Formula	Symmetry	System	Theory	Result	lab value
Sc5Co4In	P4/mmm	-	PBEsol	volumetric mass density 5.976 g/cc; average nearest-neighbour interatomic distance 2.703 Å; lattice parameter along the a axis 3.100 Å; lattice parameter c 16.63 Å; In-site bond length averaged over the 12 nearest neighbours 3.102 Å	-
Ni2Te	Cmcm	-	r2SCAN+rVV10	volumetric mass density 7.856 g/cc; average nearest-neighbour interatomic distance 2.459 Å; lattice parameter along the a axis 3.600 Å; b lattice parameter 15.81 Å; lattice parameter c 3.639 Å; Te-site bond length averaged over the 4 nearest neighbours 2.469 Å	-
Pt₂YZn₃	No. 191	-	PBEsol	volumetric mass density 11.18 g/cc; average nearest-neighbour interatomic distance 2.672 Å; lattice parameter along the a axis 5.224 Å; lattice parameter c 4.244 Å; Y-site bond length averaged over the 18 nearest neighbours 3.249 Å	-
CaGe₄LaNi₄	No. 123	-	PBEsol	volumetric mass density 7.082 g/cc; average nearest-neighbour interatomic distance 2.512 Å; lattice parameter along the a axis 4.103 Å; lattice parameter c 9.811 Å; Ni-site bond length averaged over the 4 nearest neighbours 2.348 Å	-
Al₃As₂GaP₂	No. 5	-	HSE06	volumetric mass density 3.481 g/cc; average nearest-neighbour interatomic distance 2.398 Å; lattice parameter along the a axis 11.14 Å; b lattice parameter 11.14 Å; lattice parameter c 7.879 Å; angle between the a and c axes of the conventional cell 135.0 deg	-
MoO₈WZr	No. 8	under 6 GPa	PBEsol	volumetric mass density 5.982 g/cc; average nearest-neighbour interatomic distance 1.798 Å; shortest Zr nearest-neighbour distance 2.034 Å; maximum first-shell Zr–neighbour separation r_max 2.095 Å; relative volume variation -23.82 %	-
YNi2P2	P4/nmm	-	r2SCAN	volumetric mass density 6.290 g/cc; average nearest-neighbour interatomic distance 2.410 Å; lattice parameter along the a axis 3.972 Å; lattice parameter c 8.978 Å; first-shell ⟨d⟩ at the Ni site 2.275 Å	-
strontium hexafluoroplumbate (SrPbF₆)	No. 148	-	PBEsol	volumetric mass density 4.082 g/cc; average nearest-neighbour interatomic distance 2.122 Å; lattice parameter along the a axis 6.090 Å; lattice parameter c 15.54 Å; Pb-site bond length averaged over the 6 nearest neighbours 2.083 Å	-
Co₄CuSc₃	No. 166	-	r2SCAN	volumetric mass density 6.549 g/cc; average nearest-neighbour interatomic distance 2.524 Å; lattice parameter along the a axis 4.273 Å; lattice parameter c 20.89 Å; Cu-site bond length averaged over the 14 nearest neighbours 2.747 Å	-
Ba2CuO2Cl2	I4/mmm	-	r2SCAN+rVV10	volumetric mass density 5.344 g/cc; average nearest-neighbour interatomic distance 2.526 Å; lattice parameter along the a axis 4.080 Å; lattice parameter c 16.47 Å; Ba-site bond length averaged over the 4 nearest neighbours 2.737 Å	-
CrFe₃V₈	No. 12	-	PBEsol	volumetric mass density 7.267 g/cc; average nearest-neighbour interatomic distance 2.422 Å; lattice parameter along the a axis 8.238 Å; b lattice parameter 5.790 Å; lattice parameter c 6.351 Å; angle between the a and c axes of the conventional cell 108.9 deg	-
Ti3Ru2Mg3	P-62m	-	r2SCAN	volumetric mass density 5.028 g/cc; average nearest-neighbour interatomic distance 2.721 Å; lattice parameter along the a axis 7.265 Å; lattice parameter c 3.025 Å; Mg-site bond length averaged over the 12 nearest neighbours 2.982 Å	-
B₂CEr	No. 51	-	PBEsol	volumetric mass density 7.854 g/cc; average nearest-neighbour interatomic distance 1.716 Å; lattice parameter along the a axis 5.994 Å; b lattice parameter 3.458 Å; lattice parameter c 4.098 Å; Er-site bond length averaged over the 16 nearest neighbours 2.715 Å	-
Cl₄Xe	No. 87	under 4 GPa	r2SCAN+D3(BJ)	volumetric mass density 3.338 g/cc; average nearest-neighbour interatomic distance 2.291 Å; first-shell ⟨d⟩ at the Cl site 1.984 Å	-
Be₂CdHgMg₄Se₈	No. 6	-	r2SCAN	volumetric mass density 4.471 g/cc; average nearest-neighbour interatomic distance 2.455 Å; lattice parameter along the a axis 7.069 Å; b lattice parameter 4.084 Å; lattice parameter c 13.84 Å; angle between the a and c axes of the conventional cell 99.82 deg	-
BeCu₂GeS₄	No. 39	-	HSE06	volumetric mass density 4.024 g/cc; average nearest-neighbour interatomic distance 2.172 Å; lattice parameter along the a axis 7.398 Å; b lattice parameter 7.361 Å; lattice parameter c 10.21 Å	-
BrClGa₂Te₂	No. 2	P-1 site ordering, fraction of unlike pairs = 50%	r2SCAN+D3(BJ)	volumetric mass density 4.405 g/cc; average nearest-neighbour interatomic distance 2.369 Å; lattice parameter along the a axis 9.674 Å; b lattice parameter 9.700 Å; lattice parameter c 10.30 Å	-
Na2LiFeH6	Fm-3m	-	PBEsol	volumetric mass density 2.174 g/cc; average nearest-neighbour interatomic distance 1.805 Å; lattice parameter along the a axis 7.052 Å; Fe-site bond length averaged over the 6 nearest neighbours 1.588 Å	-
MnV	No. 74	-	r2SCAN	volumetric mass density 7.536 g/cc; average nearest-neighbour interatomic distance 2.454 Å; lattice parameter along the a axis 2.851 Å; b lattice parameter 3.995 Å; lattice parameter c 8.194 Å; Mn-site bond length averaged over the 8 nearest neighbours 2.470 Å	-
As₂IrMnSr	No. 22	-	PBEsol	volumetric mass density 8.366 g/cc; average nearest-neighbour interatomic distance 2.599 Å; lattice parameter along the a axis 5.596 Å; b lattice parameter 5.598 Å; lattice parameter c 12.28 Å; Ir-site bond length averaged over the 4 nearest neighbours 2.437 Å	-
spinel ZnGa2O4	Fd-3m	+0.8% uniaxial strain along [001]	HSE06	volumetric mass density 6.113 g/cc; average nearest-neighbour interatomic distance 1.986 Å; shortest Zn nearest-neighbour distance 1.984 Å; maximum first-shell Zn–neighbour separation r_max 1.984 Å; average transverse strain -0.264 %	unstrained ZnGa2O4 (spinel, Fd-3m): density 6.17 g/cm³ (single crystal)
AgAuMo₁₆	No. 12	-	r2SCAN	volumetric mass density 10.68 g/cc; average nearest-neighbour interatomic distance 2.683 Å; lattice parameter along the a axis 10.02 Å; b lattice parameter 9.507 Å; lattice parameter c 6.336 Å; angle between the a and c axes of the conventional cell 108.6 deg	-
VNbMoRu3	P4mm	-	r2SCAN	volumetric mass density 10.25 g/cc; average nearest-neighbour interatomic distance 2.620 Å; lattice parameter along the a axis 2.908 Å; lattice parameter c 10.40 Å; Mo-site bond length averaged over the 12 nearest neighbours 2.781 Å	-
Cd₂MgTe₃	No. 21	C222 site ordering, fraction of unlike pairs = 27%	PBEsol	volumetric mass density 5.822 g/cc; average nearest-neighbour interatomic distance 2.824 Å; lattice parameter along the a axis 4.497 Å; b lattice parameter 7.766 Å; lattice parameter c 20.65 Å	-